monoclinic tantalum diantimonide (C2/m, no. 12) by DFT (PBEsol) → enthalpy of formation -0.20 eV atom⁻¹